[r²SCAN] epsilon-Ti2N (P4_2/mnm, No. 136): {001} Wulff area fraction = 0.6 %